Simulation summary

formula & space group & system & functional & result \\
\hline
AsW & No. 109 & - & r²SCAN & cell volume per atom 16 Å3/atom \\
S2Sn & No. 122 & aluminum replacing tin (Al_Sn), 1 in every 10 substituted & r²SCAN & length of lattice vector a 5.761 Å; length of lattice vector c 10.06 Å; average bond length at the dopant site (4 nearest neighbors) 2.255 Å; relative variation of the volume per atom -3.332 % \\
MoNb2Ti & No. 216 & (110)-oriented surface, t_film = 6.8 Å & mBEEF & work function 4.5 eV \\
MgPbSSe & No. 10 & neutral sulfur vacancy (V_S), periodic cell with 32 atoms & HSE & calculated largest gap near EF 0.953 eV; calculated energy gap between occupied and unoccupied states 0.953 eV \\